Simulation summary

Task: estimate the r2SCAN result for La on Hf's site in HfO2 (space group P42/nmc).
Answer: displacement of the La atom from the lattice site (charge +1) 0.09 Å